First-principles data

## rutile-type IrO₂
DFT (LDA) results
density of states within about 0.4 eV of the Fermi level: 0.466 states/eV per atom

## Al₄Ti₈C₃N (#10)
DFT-PBEsol results
density of states within about 0.4 eV of the Fermi level: 0.397 states/eV per atom

## AgPd₄Sc₃ (#166), La_Sc defect (8-fold site), 1/12 substitution
DFT-PBEsol results
density of states within about 0.4 eV of the Fermi level: 0.585 states/eV per atom

## WTiN₂ (#156), V_N⁰ defect (next to 4 W), 32 atoms per supercell
r²SCAN+SOC results
density of states within about 0.4 eV of the Fermi level: 0.485 states/eV per atom

## Ga₉Ag₃Sr (#2)
hybrid DFT (HSE06) results
density of states within about 0.4 eV of the Fermi level: 0.293 states/eV per atom

## Ga₃Pt₄MgSr₂ (#115)
DFT (r2SCAN) results
density of states within about 0.4 eV of the Fermi level: 0.431 states/eV per atom

## Zr₃CN₂ (#187)
DFT (LDA) results
density of states within about 0.4 eV of the Fermi level: 0.264 states/eV per atom

## CrNb₂Ta₃C₆ (#156)
r²SCAN+rVV10 results
density of states within about 0.4 eV of the Fermi level: 0.308 states/eV per atom
spin polarisation near the Fermi level: -2.32 %
largest spin moment on one atom: 2.262 μB

## Ga₄NiRuY₂ (#38)
r²SCAN+SOC results
density of states within about 0.4 eV of the Fermi level: 0.567 states/eV per atom

## V₂TiC₂ (#71), N_C defect, dopant: N, 7.14%
hybrid DFT (HSE06) results
density of states within about 0.4 eV of the Fermi level: 0.282 states/eV per atom

## Pt₅W (#155), Pt_W⁰ defect, 24 atoms per supercell
DFT (r2SCAN) results
density of states within about 0.4 eV of the Fermi level: 0.902 states/eV per atom

## Ti4In2C (I41/amd)
r²SCAN+D3(BJ)-ATM results
density of states within about 0.4 eV of the Fermi level: 0.720 states/eV per atom

## Ag₄Au₅ (#139), Cu_Au defect (next to 4 Ag and 8 Au), 1/15 substitution
DFT-PBEsol results
density of states within about 0.4 eV of the Fermi level: 0.273 states/eV per atom

## Ti3Ta2NbRu6 (I4/mmm), neutral Nb-on-Ta antisite, 24-atom cell
DFT (r2SCAN) results
density of states within about 0.4 eV of the Fermi level: 1.043 states/eV per atom

## GaCoRhNb (#216), Zn_Ga defect, 1/8 substitution
DFT (r2SCAN) results
density of states within about 0.4 eV of the Fermi level: 0.285 states/eV per atom
spin polarisation near the Fermi level: 87.41 %
net spin moment of the cell: 15 μB
largest spin moment on one atom: 1.621 μB

## V₂TiSb (#131), v_V⁰ defect, 32 atoms per supercell
r²SCAN+SOC results
density of states within about 0.4 eV of the Fermi level: 1.085 states/eV per atom

## Ga₇ZnCa₂ (#115), Zn_Ga⁰ defect (site 1 of 5), 30 atoms per supercell
HISS results
density of states within about 0.4 eV of the Fermi level: 0.194 states/eV per atom

## Hf2TiNbSi8 (Pm), Zr substituting for Hf (site 1 of 2), 1 in 4
HSEsol results
density of states within about 0.4 eV of the Fermi level: 0.271 states/eV per atom

## Hf₈C₃N₂ (#12), V_Hf⁰ defect (next to 2 C and 1 N), 26 atoms per supercell
hybrid DFT (HSE06) results
density of states within about 0.4 eV of the Fermi level: 0.273 states/eV per atom

## SnMn₄Sb₃ (#187), Sb_Mn⁰ defect (next to 2 Mn, 3 Sb and 3 Sn), 32 atoms per supercell
DFT (r2SCAN) results
density of states within about 0.4 eV of the Fermi level: 0.416 states/eV per atom
spin polarisation near the Fermi level: 9.67 %
net spin moment of the cell: 53.98 μB
largest spin moment on one atom: 4.060 μB

## Sn₃In₃Au₄ (#156)
rev-vdW-DF2 results
density of states within about 0.4 eV of the Fermi level: 0.342 states/eV per atom

## IrCo5Al6 (C2/m)
DFT (r2SCAN) results
density of states within about 0.4 eV of the Fermi level: 0.431 states/eV per atom

## Fe₂Si (#164), Sb_Si defect, dopant: Sb, 16.7%
r²SCAN+rVV10 results
density of states within about 0.4 eV of the Fermi level: 0.630 states/eV per atom
spin polarisation near the Fermi level: -39.08 %
net spin moment of the cell: 25.59 μB
largest spin moment on one atom: 2.839 μB

## Ga₂Ba₃Si₂ (#12)
DFT-PBEsol results
remark: doubtful: it relaxed to a cell whose proportions differ from the given one's by over 8%
density of states within about 0.4 eV of the Fermi level: 0.509 states/eV per atom

## NbMo5Pt2 (P-4m2)
DFT-PBEsol results
density of states within about 0.4 eV of the Fermi level: 1.065 states/eV per atom
energy of mixing from Mo3Pt and Nb3Pt in the Pm-3n structure: 0.106 meV/atom

## Rh₄MnSr₂Sb₃ (#115)
hybrid DFT (HSE06) results
remark: not the ground state
density of states within about 0.4 eV of the Fermi level: 0.453 states/eV per atom
spin polarisation near the Fermi level: -5.50 %
largest spin moment on one atom: 4.418 μB

## MoZr₂B₆ (#191)
LAK results
density of states within about 0.4 eV of the Fermi level: 0.319 states/eV per atom

## Al₄PtRh₂ (#12)
optB88-vdW results
density of states within about 0.4 eV of the Fermi level: 0.285 states/eV per atom

## Ir₃RuSc₄ (#139), Hf_Sc defect, 1/16 substitution
DFT-PBEsol results
density of states within about 0.4 eV of the Fermi level: 0.263 states/eV per atom

## Au₄Mg₆Ba (#187)
DFT (LDA) results
density of states within about 0.4 eV of the Fermi level: 0.484 states/eV per atom

## Ir₄La₂GeAs₃ (#115), V_La⁰ defect, 30 atoms per supercell
DFT-PBEsol results
density of states within about 0.4 eV of the Fermi level: 0.549 states/eV per atom

## Cr₄KO₈ (#87), V_O⁰ defect (site 1 of 2), 26 atoms per supercell
DFT (r2SCAN) results
density of states within about 0.4 eV of the Fermi level: 0.297 states/eV per atom
spin polarisation near the Fermi level: 100 %
net spin moment of the cell: 20 μB
largest spin moment on one atom: 2.257 μB